Computed values

CHGNet 0.3.0 (machine-learned potential) gives tetragonal Li-Sc compound LiSc [P4/nmm] ((4,4) superlattice) an atomic volume of 22.3 Å^3/atom.